Calculations on the reaction O-InMe2* + NH2 → O-InMe(CH2)* + NH3 (hydrogen abstraction by a radical; following O-H* + InMe3 → O-InMe2* + CH4; the grafted In is bonded to one O and one OH of the surface) on α-cristobalite SiO$_{2}$(101) with a single-silanol surface concentration of 4.9 × 10¹⁴ cm⁻² (simulation box cross-sectional area: 1.63 nm2) with RPBE//r2SCAN+rVV10 (remark: not checked against measurements; no other adsorption site was searched) yield an E$_{ads}$ before reaction (negative = bound) of 0.14 eV. Calculations on the reaction SiH2Cl2(g) → SiHCl2* + H* (dissociative adsorption; SiHCl2 goes to the Ge atom and H to the Si atom) at two bonded surface atoms (bare Si and bare Ge) on otherwise H-covered Si(110) (1.25 nm² cell) with HSE06-D3(BJ)//r2SCAN+rVV10 with a ωB97M-V cluster correction (remark: not checked against measurements) yield a reactant adsorption energy (negative if bound) of -0.49 eV and a reaction energy relative to the separated reactants of -2.27 eV.